Simulation summary

crystal	space group	theory	cell volume per atom [A^3/atom]
MoAl	Fd-3m	PET-OMAD-S (machine-learned potential)	15
BaHfF6	R-3m	LDA	14